Computed values

Task: estimate the r2SCAN result for BaPd₂Zn₂ (space group #139).
Answer: width of hyperbolic range 0.00 eV and mean interband ε2 from 800 to 2500 nm 40

Task: estimate the r2SCAN result for Sc₂NiZn₃ (space group #166).
Answer: width of hyperbolic range 0.00 eV and mean interband ε2 from 800 to 2500 nm 29

Task: estimate the r2SCAN result for Ba₃LaZn₄ (space group #123).
Answer: width of hyperbolic range 0.00 eV and mean interband ε2 from 800 to 2500 nm 30

Task: estimate the r2SCAN result for Pd₂Pt₅In (space group #55).
Answer: width of hyperbolic range 0.00 eV and mean interband ε2 from 800 to 2500 nm 68